Q: What does DFT-r2SCAN give for AcNiGe₂Si [I4mm, No. 107]?
A: The density is 7.98 g/cm³, the energy above competing phases is 32 meV/atom, the cohesive energy is 4.70 eV/atom and the states at Fermi level is 0.22 per eV per atom.

Q: What does HSE06+D3 give for RbMg₂InCl₆ [Fm3̄m, No. 225]?
A: The net moment is 0.00 μB/atom.

Q: What does a learned potential, quasi-harmonic to first order, on a structure that the potential relaxed and DFT didn't give for Ca2La2Sb3 [I213]?
A: The mean linear thermal expansion at 300 K by a learned potential is 12.7 10⁻⁶/K, the mean linear thermal expansion from 300 to 1000 K by a learned potential is 12.9 10⁻⁶/K, the mean Grüneisen parameter at 300 K by a learned potential is 1.51, the thermal pressure coefficient at 300 K by a learned potential is 1.94 MPa/K, the thermal expansion along a at 300 K by a learned potential is 12.7 10⁻⁶/K and the thermal expansion along b at 300 K by a learned potential is 12.7 10⁻⁶/K.

Task: estimate the r2SCAN+rVV10 result for In3SbTe [I41md] (no spin).
Answer: volume 36.3 Å³/atom

Q: What does DFT-PBEsol give for Li2LaSe2I [P-3m1]?
A: The share of the other modes' expansion at 300 K that stiffening modes cancel, by PBEsol is 0.0 % and the adiabatic warming under pressure at 300 K by PBEsol is 18.3 K/GPa.

Task: estimate the DFT-PBE result for CoAlSi [F4̄3m, No. 216].
Answer: density 4.56 g/cm³, energy above competing phases 86 meV/atom, cohesive energy 4.74 eV/atom and states at Fermi level 0.66 per eV per atom

Q: What does r2SCAN+rVV10 give for GaAlHfS5 [P-3m1]?
A: The mean electron mass is 0.54 m_e.

Q: What does r2SCAN+rVV10 give for LiAuO2 [C2/m]?
A: The net moment is 0.00 μB/atom.